With G₀W₀@r2SCAN + r2SCAN+rVV10 relaxation energies, we obtain for Sb on Te's site in Mg3CdTe4 in P-43m (an ordered alloy) (remark: spin-orbit coupling matters here, and is left out; a charge may not be stable; the host's gap may be too narrow; not converged with the cell's size; not checked against measurements) a triple donor level (+3/+2) above E$_v$ of 0.39 eV, a double donor level (+2/+1) above E$_v$ of 0.30 eV and a donor level (+1/0) above E$_v$ of 0.80 eV.